Calculations on a Si-on-As substitution in Cu₃As₂O₈ (space group P1̄, #2) (1/4 substitution) with DFT-PBEsol (remark: not the ground state; doubtful: the moment doesn't fit the electron count, so bands are partly filled on this k-mesh) yield a mean density of states in a window of roughly ±0.4 eV centred on EF of 0.267 states/eV per atom, a degree of spin polarisation around EF of 6.93 %, a cell spin magnetic moment of 0.592 μ_B and a largest atomic spin magnetic moment of 0.528 μ_B.
Calculations on IrCa₂B (space group R3m, #160) with LAK yield a mean density of states in a window of roughly ±0.4 eV centred on EF of 0.538 states/eV per atom.
Calculations on a Sc-on-Ta substitution in A15 AuTa₃ (space group Pm3̄n, #223) (4.17% Sc doping) with r²SCAN+SOC yield a mean density of states in a window of roughly ±0.4 eV centred on EF of 0.974 states/eV per atom.
With r²SCAN+SOC, we obtain for a Pt-on-Cu substitution in AlCuMo₃Nb₃ (space group R3, #146) (1/4 substitution) a mean density of states in a window of roughly ±0.4 eV centred on EF of 0.978 states/eV per atom.
Calculations on CrTiHf₄C₄ (space group C2/m, #12) with DFT-PBEsol yield a mean density of states in a window of roughly ±0.4 eV centred on EF of 0.601 states/eV per atom.
Calculations on a Zr-on-Nb substitution (site 1 of 2) in Nb₂TaN₃ (space group P3̄m1, #164) (1/16 substitution) with hybrid DFT (HSE06) yield a mean density of states in a window of roughly ±0.4 eV centred on EF of 0.165 states/eV per atom.
With TASK, we obtain for A15 Nb₃Si a mean density of states in a window of roughly ±0.4 eV centred on EF of 0.979 states/eV per atom.
With r²SCAN+rVV10, we obtain for Al₄CuTi₅ (space group P4/mmm, #123) a mean density of states in a window of roughly ±0.4 eV centred on EF of 0.816 states/eV per atom.
With hybrid DFT (HSE06), we obtain for neutral N at an interstitial site in MoW₈ (space group I4/mmm, #139) (27 atoms/cell) a mean density of states in a window of roughly ±0.4 eV centred on EF of 0.408 states/eV per atom.
Calculations on Ta substituting for Sc in MgLaSc2Pd4 (space group R-3m) (1 in 8) with DFT (r2SCAN) yield a mean density of states in a window of roughly ±0.4 eV centred on EF of 0.620 states/eV per atom.
Calculations on Al₂Ti₃ (space group R3̄m, #166) with DFT (r2SCAN) yield a mean density of states in a window of roughly ±0.4 eV centred on EF of 0.625 states/eV per atom, a degree of spin polarisation around EF of -10.36 % and a largest atomic spin magnetic moment of 0.848 μ_B.
With DFT-PBEsol, we obtain for ordered RhGa₀.₂₅Al₀.₇₅ (space group P4/mmm, #123) a mean density of states in a window of roughly ±0.4 eV centred on EF of 0.353 states/eV per atom.